formula & space group & functional & remark & alloy formation enthalpy from the I$\bar{4}$2d parent compounds SnS$_{2}$ and SiS$_{2}$ [meV per atom] \\
\hline
monoclinic S8 Si3 Sn1 & C2 & GGA-PBEsol & doubtful: it includes the strain energy of another functional's geometry & -5.326 \\